Calculated properties

We ran mBEEF on ZrTiTe4 in P2/m (-1.2% biaxial strain in the (100) plane) (remark: doubtful: the average over energy may be far from the value at the Fermi level itself, and can even change the other way) and found that its mean density of states in a window of roughly ±0.2 eV centred on EF is 0.302 states/eV per atom. We ran DFT-r2SCAN on tetragonal indium bismuthide in No. 123 (at 2 gigapascals) and found that its lattice parameter a is 3.367 Å, its unit cell dimension c is 5.050 Å, its theoretical density is 9.390 g cm⁻³, its ⟨dNN⟩ is 3.367 Å, its minimum distance from Bi to its nearest neighbors is 3.367 Å and its longest Bi bond length in the first coordination shell is 3.471 Å.